r²SCAN predicts that Ba₂Bi₂O₇ (C2/m) has a cell volume per atom of 21.7 A^3/atom.